Task: estimate the r2SCAN result for O vacancy near the amorphous SiO₂/amorphous InGaZnO₄ interface (1.2 Å into the amorphous InGaZnO4 from interface 2, at a site bonded to 3 In) (remark: one site in one model; the glass itself may hold the carrier; includes a wider rearrangement of the stack; not converged with the cell's size; a lower structure may be missing; the same calculation in HSE06 missed its lab check).
Answer: trap energy E_T − E_V for the +2/0 transition, with respect to the a-InGaZnO₄ valence band 1.31 eV